Simulation summary

H2O6P2Zr, nanosheet
functional: HISS
IP: 8.39 eV

Al4N3P in P3m1, (11-20) surface, 6.5 Å film
functional: DFT (r2SCAN)
EA: 3.13 eV

Al3As6BGa2 in Pm, In_Ga center (site 2 of 2), sublattice concentration 1/4
functional: DD-RSH-CAM
computed largest eigenvalue gap in the neighborhood of the Fermi level: 1.077 eV
computed energy gap between occupied and unoccupied states: 1.077 eV

CuAl2O4 in I41/amd, Be substituting for Al, 1 in 8
functional: MACE-MPA-0 (machine-learned potential)
ΔE_sub: 3.31 eV

intermetallic Ti3TaSn2 (10-10) surface in P-3m1, film thickness 12.1 Å
functional: r2SCAN+SOC
D(E) averaged from about 0.2 eV below to about 0.2 eV above EF: 0.874 states/eV per atom

yttrium scandium gallium nitride YSc5Ga2N8 in Cm, V_Ga⁰ center (5-fold site), 48 atoms per supercell
functional: DFT-PBEsol
computed largest eigenvalue gap in the neighborhood of the Fermi level: 0.709 eV
computed energy gap between occupied and unoccupied states: 0.000 eV

F6Ge2Pb (010) surface in C2/m, film thickness 10.4 Å
functional: DFT-PBEsol
EA: 2.42 eV

Pb5S3SeTe (100) surface in Imm2, film thickness 4.3 Å
functional: DFT-PBEsol
computed band gap: 0.91 eV

Nb5Cr in Cmmm, (010) surface, 13.4 Å film
functional: HSE12s
computed band gap: 0.00 eV

intermetallic Ag5Al in P4/mmm, V_Ag⁰ center (site 2 of 3), supercell of 24 atoms, under silver-rich conditions
functional: mBEEF
remark: doubtful: it includes the strain energy of another functional's geometry
E_form: 0.79 eV

intermetallic Ir5Rh4 (001) surface in I4/mmm, film thickness 7.6 Å
functional: DFT (r2SCAN)
D(E) averaged from about 0.2 eV below to about 0.2 eV above EF: 1.535 states/eV per atom

HfNbCoSi2 in C2/m, (010) surface, 7.6 Å film
functional: DFT (r2SCAN)
work function: 4.43 eV